ZrNiInSe3 (space group Cmcm, orthorhombic) / LDA / DOS near EF (about ±0.4 eV) 0.574 states/eV per atom
Hf4TiZn5 (space group P4/mmm, tetragonal), (110) face, 6.8 Å slab / r2SCAN / mean nearest-neighbor separation 2.780 Å / z_max − z_min of the slab's atomic positions 4.676 Å / minimum nearest-neighbour distance 2.626 Å
SrMg4Ga2 (space group Cmmm, orthorhombic) / HSE06 / calculated energy band gap 0.00 eV
In4Se3S (space group Pm, monoclinic) / HSE12 / calculated energy band gap 1.63 eV
Cs2ReFBr5 (space group I4mm, tetragonal) / optPBE-vdW (remark: not the ground state; doubtful) / hole effective mass (harmonic mean over directions) 3.112 m_0
HfMnO4 (space group P2/c), (010) surface, 10.3 Å film / r2SCAN (remark: not the ground state) / surface energy per unit area 1.10 J/m2
CaAu2Zn5 (space group Immm, orthorhombic), neutral N interstitial defect (N_i), 24-atom cell, chemical potentials of the pure elements / HSE06 (remark: doubtful: it includes the strain energy of another functional's geometry) / formation enthalpy 1.15 eV
CdSnAsSb (space group Cc, monoclinic), (010) face, 9.0 Å slab / HSEsol / EA 4.18 eV
anti-ThCr2Si2-type La2BiO2, Mg incorporated on the Bi sublattice (Mg_Bi), 11.1% Mg-doped / r2SCAN (remark: doubtful: the k-mesh, or the interpolation on it, may be too coarse) / DOS near EF (about ±0.4 eV) 0.168 states/eV per atom
LaPd5P (space group P4/mmm, tetragonal), As incorporated on the P sublattice (As_P), substituted fraction x = 1/4 / vdW-DF3-opt1 / DOS near EF (about ±0.4 eV) 0.370 states/eV per atom
SrIr2Si2 (space group I4/mmm, tetragonal), (100) face, 8.2 Å slab / PBEsol / workfunction 4.09 eV
Sr2Zn2Sb2O (space group P63/mmc), B substituting for Zn, 1 in 12 / r2SCAN (remark: doubtful) / M_tot per cell 0.306 μB / max. atomic spin moment ms 0.009 μB
CuZn8 (space group I4/mmm), (110) surface, 11.4 Å film / PBEsol / workfunction 4.48 eV
Sc3Se (space group P1, triclinic), neutral C interstitial defect (C_i), 32-atom supercell, Sc-rich conditions / SOGGA (remark: doubtful: it includes the strain energy of another functional's geometry) / formation enthalpy -0.19 eV
AuAg2 (space group Fddd, orthorhombic), Pd incorporated on the Au sublattice (Pd_Au), substituted fraction x = 1/8 / HSE06 / DOS near EF (about ±0.4 eV) 0.253 states/eV per atom
Sc5In2Al (space group I4/mmm, tetragonal), neutral Sc interstitial (Sc_i), calculated in a cell of 32 atoms / HSE06 / DOS near EF (about ±0.4 eV) 0.752 states/eV per atom
IrPt4Pd3 (space group C2/m, monoclinic), neutral Pd vacancy (V_Pd) (next to 4 Pd and 8 Pt), 32-atom cell, chemical potentials of the pure elements / HSE06 (remark: doubtful: it includes the strain energy of another functional's geometry) / formation enthalpy 1.14 eV
lutetium oxide (space group R-3c, rhombohedral), (10-11) face, 9.2 Å slab / r2SCAN / EA 2.01 eV; vs measured: Lu2O3 (Ia-3): electron affinity = 2 eV
Mg2WRh3 (space group P4/mmm, tetragonal), neutral W-on-Mg antisite (W_Mg), 24-atom cell, chemical potentials of the pure elements / PBEsol / formation enthalpy 0.26 eV
magnesium hexafluorotitanate (space group Fm-3m, cubic), In incorporated on the Mg sublattice (In_Mg), substituted fraction x = 1/4 / r2SCAN / M_tot per cell 1 μB / max. atomic spin moment ms 0.263 μB
HfWO4 (space group I41md, tetragonal), (110) face, 4.8 Å slab / r²SCAN+D3(BJ)-ATM / EA 4.25 eV
SrNiTeO6 (space group P312, trigonal), (11-20) face, 7.5 Å slab / HISS (remark: doubtful: the cells may be in different spin or electronic states, so their differences needn't come from the stated change) / calculated direct band gap 2.843 eV
V6Cr5Al (space group C2/m, monoclinic) / HISS / DOS near EF (about ±0.4 eV) 0.520 states/eV per atom
Ta3Nb3W4Mo2 (space group I4/mmm, tetragonal) / BLYP (remark: doubtful: it includes the strain energy of another functional's geometry) / energy relative to the composition-weighted average of Ta3W2Mo and Nb3W2Mo in their P4/mmm forms 0.704 meV/atom